DFT results

According to DFT-r2SCAN, Mo–Fe–Zr–W glass (56 at.% Mo, 27 at.% Fe, 11 at.% Zr and 6 at.% W) (remark: a learned potential made the glass; some cells are partly ordered) has a harmonic vibrational heat capacity per unit mass at 100 K of 0.179 J/(g K), a harmonic vibrational heat capacity per unit mass at 150 K of 0.224 J/(g K), a harmonic vibrational heat capacity per unit mass at 200 K of 0.245 J/(g K), a harmonic vibrational heat capacity per unit mass at 250 K of 0.256 J/(g K), a harmonic vibrational heat capacity per unit mass at room temperature of 0.262 J/(g K) and a harmonic vibrational heat capacity per unit mass at 400 K of 0.269 J/(g K). According to r2SCAN+rVV10, AlTaHfOx glass (Al:Ta:Hf = 37:35:28) (remark: a learned potential made the glass) has a harmonic vibrational heat capacity per unit mass at 100 K of 0.134 J/(g K), a harmonic vibrational heat capacity per unit mass at 150 K of 0.204 J/(g K), a harmonic vibrational heat capacity per unit mass at 200 K of 0.262 J/(g K), a harmonic vibrational heat capacity per unit mass at 250 K of 0.307 J/(g K), a harmonic vibrational heat capacity per unit mass at room temperature of 0.342 J/(g K) and a harmonic vibrational heat capacity per unit mass at 400 K of 0.389 J/(g K). At the r2SCAN+rVV10 level, aluminum hafnium oxide glass (Hf/(Al+Hf) = 0.18) (remark: a learned potential made the glass) shows a harmonic vibrational heat capacity per unit mass at 100 K of 0.166 J/(g K), a harmonic vibrational heat capacity per unit mass at 150 K of 0.284 J/(g K), a harmonic vibrational heat capacity per unit mass at 200 K of 0.387 J/(g K), a harmonic vibrational heat capacity per unit mass at 250 K of 0.472 J/(g K), a harmonic vibrational heat capacity per unit mass at room temperature of 0.539 J/(g K) and a harmonic vibrational heat capacity per unit mass at 400 K of 0.629 J/(g K). At the r2SCAN+rVV10 level, SiN glass (atomic ratio Si:N = 56:44, 2.637 g/cc) (remark: a learned potential made the glass) shows a harmonic vibrational heat capacity per unit mass at 500 K of 0.927 J/(g K) and a harmonic vibrational heat capacity per unit mass at 600 K of 0.982 J/(g K). According to r2SCAN+rVV10, amorphous In51Zn49 oxide (remark: a learned potential made the glass) has a harmonic vibrational heat capacity per unit mass at 100 K of 0.193 J/(g K), a harmonic vibrational heat capacity per unit mass at 150 K of 0.275 J/(g K), a harmonic vibrational heat capacity per unit mass at 200 K of 0.336 J/(g K), a harmonic vibrational heat capacity per unit mass at 250 K of 0.379 J/(g K), a harmonic vibrational heat capacity per unit mass at room temperature of 0.409 J/(g K) and a harmonic vibrational heat capacity per unit mass at 400 K of 0.446 J/(g K). According to r2SCAN+rVV10, amorphous Sb21In20Ge6Se53 (remark: a learned potential made the glass) has a harmonic vibrational heat capacity per unit mass at 100 K of 0.201 J/(g K), a harmonic vibrational heat capacity per unit mass at 150 K of 0.231 J/(g K), a harmonic vibrational heat capacity per unit mass at 200 K of 0.244 J/(g K), a harmonic vibrational heat capacity per unit mass at 250 K of 0.250 J/(g K), a harmonic vibrational heat capacity per unit mass at room temperature of 0.254 J/(g K) and a harmonic vibrational heat capacity per unit mass at 400 K of 0.258 J/(g K). According to r2SCAN+rVV10, SiBZrOx glass (Si:B:Zr = 50:41:9) (remark: a learned potential made the glass) has a harmonic vibrational heat capacity per unit mass at 100 K of 0.278 J/(g K), a harmonic vibrational heat capacity per unit mass at 150 K of 0.415 J/(g K), a harmonic vibrational heat capacity per unit mass at 200 K of 0.534 J/(g K), a harmonic vibrational heat capacity per unit mass at 250 K of 0.635 J/(g K), a harmonic vibrational heat capacity per unit mass at room temperature of 0.722 J/(g K) and a harmonic vibrational heat capacity per unit mass at 400 K of 0.859 J/(g K). At the r2SCAN+rVV10 level, amorphous Ge45Sb17Se28Te10 (remark: a learned potential made the glass) shows a harmonic vibrational heat capacity per unit mass at 500 K of 0.278 J/(g K) and a harmonic vibrational heat capacity per unit mass at 600 K of 0.279 J/(g K). According to r2SCAN+rVV10, SiBLiOx glass (Si:B:Li = 41:34:25) (remark: a learned potential made the glass) has a harmonic vibrational heat capacity per unit mass at 100 K of 0.315 J/(g K), a harmonic vibrational heat capacity per unit mass at 150 K of 0.493 J/(g K), a harmonic vibrational heat capacity per unit mass at 200 K of 0.646 J/(g K), a harmonic vibrational heat capacity per unit mass at 250 K of 0.776 J/(g K), a harmonic vibrational heat capacity per unit mass at room temperature of 0.886 J/(g K) and a harmonic vibrational heat capacity per unit mass at 400 K of 1.05 J/(g K). According to r2SCAN+rVV10, zirconium tungsten oxide glass (W/(Zr+W) = 0.17) (remark: a learned potential made the glass) has a harmonic vibrational heat capacity per unit mass at 500 K of 0.496 J/(g K) and a harmonic vibrational heat capacity per unit mass at 600 K of 0.513 J/(g K). According to r2SCAN+rVV10, Ge–As–Sb–Te glass (33 at.% Ge, 30 at.% As, 6 at.% Sb and 31 at.% Te) (remark: a learned potential made the glass) has a harmonic vibrational heat capacity per unit mass at 100 K of 0.196 J/(g K), a harmonic vibrational heat capacity per unit mass at 150 K of 0.229 J/(g K), a harmonic vibrational heat capacity per unit mass at 200 K of 0.244 J/(g K), a harmonic vibrational heat capacity per unit mass at 250 K of 0.252 J/(g K), a harmonic vibrational heat capacity per unit mass at room temperature of 0.256 J/(g K) and a harmonic vibrational heat capacity per unit mass at 400 K of 0.261 J/(g K). At the r2SCAN+rVV10 level, Hf-La-Si-O-N glass (cation ratio Hf:La:Si = 50:39:11, N/(N+O) = 0.26) (remark: a learned potential made the glass) shows a harmonic vibrational heat capacity per unit mass at 100 K of 0.136 J/(g K), a harmonic vibrational heat capacity per unit mass at 150 K of 0.194 J/(g K), a harmonic vibrational heat capacity per unit mass at 200 K of 0.237 J/(g K), a harmonic vibrational heat capacity per unit mass at 250 K of 0.268 J/(g K), a harmonic vibrational heat capacity per unit mass at room temperature of 0.292 J/(g K) and a harmonic vibrational heat capacity per unit mass at 400 K of 0.322 J/(g K). At the DFT-r2SCAN level, amorphous Co48Fe30Nb11P11 (remark: a learned potential made the glass) shows a harmonic vibrational heat capacity per unit mass at 500 K of 0.412 J/(g K) and a harmonic vibrational heat capacity per unit mass at 600 K of 0.416 J/(g K). According to r2SCAN+rVV10, Ge–Sb–Se glass (25 at.% Ge, 35 at.% Sb and 40 at.% Se) (remark: a learned potential made the glass) has a harmonic vibrational heat capacity per unit mass at 500 K of 0.266 J/(g K) and a harmonic vibrational heat capacity per unit mass at 600 K of 0.267 J/(g K). At the DFT-r2SCAN level, Mg–Cu–Ag glass (70 at.% Mg, 24 at.% Cu and 6 at.% Ag) (remark: a learned potential made the glass) shows a harmonic vibrational heat capacity per unit mass at 500 K of 0.628 J/(g K) and a harmonic vibrational heat capacity per unit mass at 600 K of 0.633 J/(g K). At the r2SCAN+rVV10 level, SiAlLaOx glass (Si:Al:La = 37:35:28) (remark: a learned potential made the glass) shows a harmonic vibrational heat capacity per unit mass at 100 K of 0.207 J/(g K), a harmonic vibrational heat capacity per unit mass at 150 K of 0.313 J/(g K), a harmonic vibrational heat capacity per unit mass at 200 K of 0.399 J/(g K), a harmonic vibrational heat capacity per unit mass at 250 K of 0.469 J/(g K), a harmonic vibrational heat capacity per unit mass at room temperature of 0.524 J/(g K) and a harmonic vibrational heat capacity per unit mass at 400 K of 0.603 J/(g K). According to r2SCAN+rVV10, aluminum titanium oxide glass (Ti/(Al+Ti) = 0.21) (remark: a learned potential made the glass) has a harmonic vibrational heat capacity per unit mass at 100 K of 0.217 J/(g K), a harmonic vibrational heat capacity per unit mass at 150 K of 0.386 J/(g K), a harmonic vibrational heat capacity per unit mass at 200 K of 0.535 J/(g K), a harmonic vibrational heat capacity per unit mass at 250 K of 0.656 J/(g K), a harmonic vibrational heat capacity per unit mass at room temperature of 0.751 J/(g K) and a harmonic vibrational heat capacity per unit mass at 400 K of 0.880 J/(g K). According to r2SCAN+rVV10, amorphous Ta42Te58 oxide (remark: a learned potential made the glass) has a harmonic vibrational heat capacity per unit mass at 100 K of 0.155 J/(g K), a harmonic vibrational heat capacity per unit mass at 150 K of 0.219 J/(g K), a harmonic vibrational heat capacity per unit mass at 200 K of 0.267 J/(g K), a harmonic vibrational heat capacity per unit mass at 250 K of 0.303 J/(g K), a harmonic vibrational heat capacity per unit mass at room temperature of 0.330 J/(g K) and a harmonic vibrational heat capacity per unit mass at 400 K of 0.365 J/(g K). According to r2SCAN+rVV10, amorphous In43Sn32Al25 oxide (remark: a learned potential made the glass) has a harmonic vibrational heat capacity per unit mass at 500 K of 0.487 J/(g K) and a harmonic vibrational heat capacity per unit mass at 600 K of 0.504 J/(g K). According to DFT-r2SCAN, Cu–Zr glass (58 at.% Cu and 42 at.% Zr) (remark: a learned potential made the glass) has a harmonic vibrational heat capacity per unit mass at 500 K of 0.326 J/(g K) and a harmonic vibrational heat capacity per unit mass at 600 K of 0.328 J/(g K). At the r2SCAN+rVV10 level, amorphous Si72Y21Al7 oxynitride with 50% N (remark: a learned potential made the glass) shows a harmonic vibrational heat capacity per unit mass at 100 K of 0.194 J/(g K), a harmonic vibrational heat capacity per unit mass at 150 K of 0.322 J/(g K), a harmonic vibrational heat capacity per unit mass at 200 K of 0.432 J/(g K), a harmonic vibrational heat capacity per unit mass at 250 K of 0.526 J/(g K), a harmonic vibrational heat capacity per unit mass at room temperature of 0.602 J/(g K) and a harmonic vibrational heat capacity per unit mass at 400 K of 0.716 J/(g K). According to r2SCAN+rVV10, tantalum aluminum zirconium oxide glass (Al/(Ta+Al+Zr) = 0.06, Zr/(Ta+Al+Zr) = 0.05) (remark: a learned potential made the glass) has a harmonic vibrational heat capacity per unit mass at 100 K of 0.129 J/(g K), a harmonic vibrational heat capacity per unit mass at 150 K of 0.190 J/(g K), a harmonic vibrational heat capacity per unit mass at 200 K of 0.238 J/(g K), a harmonic vibrational heat capacity per unit mass at 250 K of 0.275 J/(g K), a harmonic vibrational heat capacity per unit mass at room temperature of 0.303 J/(g K) and a harmonic vibrational heat capacity per unit mass at 400 K of 0.341 J/(g K). According to r2SCAN+rVV10, In-Zn-O glass (cation ratio In:Zn = 71:29) (remark: a learned potential made the glass) has a harmonic vibrational heat capacity per unit mass at 500 K of 0.441 J/(g K) and a harmonic vibrational heat capacity per unit mass at 600 K of 0.452 J/(g K). At the r2SCAN+rVV10 level, amorphous Si78H22 at 2.140 g/cm³ (remark: a learned potential made the glass) shows a harmonic vibrational heat capacity per unit mass at 500 K of 0.943 J/(g K) and a harmonic vibrational heat capacity per unit mass at 600 K of 0.980 J/(g K). According to DFT-r2SCAN, amorphous Fe55Co24B16Ta5 (remark: a learned potential made the glass) has a harmonic vibrational heat capacity per unit mass at 500 K of 0.424 J/(g K) and a harmonic vibrational heat capacity per unit mass at 600 K of 0.431 J/(g K). According to r2SCAN+rVV10, amorphous Ga41In32Zn27 oxide (remark: a learned potential made the glass) has a harmonic vibrational heat capacity per unit mass at 100 K of 0.198 J/(g K), a harmonic vibrational heat capacity per unit mass at 150 K of 0.284 J/(g K), a harmonic vibrational heat capacity per unit mass at 200 K of 0.350 J/(g K), a harmonic vibrational heat capacity per unit mass at 250 K of 0.399 J/(g K), a harmonic vibrational heat capacity per unit mass at room temperature of 0.435 J/(g K) and a harmonic vibrational heat capacity per unit mass at 400 K of 0.481 J/(g K). At the DFT-r2SCAN level, amorphous Co60Si20Zr12Mo8 (remark: a learned potential made the glass) shows a harmonic vibrational heat capacity per unit mass at 500 K of 0.403 J/(g K) and a harmonic vibrational heat capacity per unit mass at 600 K of 0.408 J/(g K). According to r2SCAN+rVV10, titanium niobium oxide glass (Nb/(Ti+Nb) = 0.2) (remark: a learned potential made the glass) has a harmonic vibrational heat capacity per unit mass at 100 K of 0.228 J/(g K), a harmonic vibrational heat capacity per unit mass at 150 K of 0.368 J/(g K), a harmonic vibrational heat capacity per unit mass at 200 K of 0.478 J/(g K), a harmonic vibrational heat capacity per unit mass at 250 K of 0.562 J/(g K), a harmonic vibrational heat capacity per unit mass at room temperature of 0.624 J/(g K) and a harmonic vibrational heat capacity per unit mass at 400 K of 0.704 J/(g K). At the r2SCAN+rVV10 level, Si:H glass (32 at.% H, 1.842 g/cc) (remark: a learned potential made the glass; the alloy has partly unmixed) shows a harmonic vibrational heat capacity per unit mass at 500 K of 1.03 J/(g K) and a harmonic vibrational heat capacity per unit mass at 600 K of 1.08 J/(g K). According to r2SCAN+rVV10, Zn-In-O glass (cation ratio Zn:In = 66:34) (remark: a learned potential made the glass) has a harmonic vibrational heat capacity per unit mass at 100 K of 0.207 J/(g K), a harmonic vibrational heat capacity per unit mass at 150 K of 0.292 J/(g K), a harmonic vibrational heat capacity per unit mass at 200 K of 0.356 J/(g K), a harmonic vibrational heat capacity per unit mass at 250 K of 0.401 J/(g K), a harmonic vibrational heat capacity per unit mass at room temperature of 0.433 J/(g K) and a harmonic vibrational heat capacity per unit mass at 400 K of 0.472 J/(g K). At the r2SCAN+rVV10 level, As–S glass (45 at.% As and 55 at.% S) (remark: a learned potential made the glass) shows a harmonic vibrational heat capacity per unit mass at 100 K of 0.275 J/(g K), a harmonic vibrational heat capacity per unit mass at 150 K of 0.352 J/(g K), a harmonic vibrational heat capacity per unit mass at 200 K of 0.398 J/(g K), a harmonic vibrational heat capacity per unit mass at 250 K of 0.425 J/(g K), a harmonic vibrational heat capacity per unit mass at room temperature of 0.441 J/(g K) and a harmonic vibrational heat capacity per unit mass at 400 K of 0.459 J/(g K). According to r2SCAN+rVV10, BiPbTaOx glass (Bi:Pb:Ta = 53:33:14) (remark: a learned potential made the glass) has a harmonic vibrational heat capacity per unit mass at 100 K of 0.131 J/(g K), a harmonic vibrational heat capacity per unit mass at 150 K of 0.168 J/(g K), a harmonic vibrational heat capacity per unit mass at 200 K of 0.195 J/(g K), a harmonic vibrational heat capacity per unit mass at 250 K of 0.214 J/(g K), a harmonic vibrational heat capacity per unit mass at room temperature of 0.227 J/(g K) and a harmonic vibrational heat capacity per unit mass at 400 K of 0.243 J/(g K).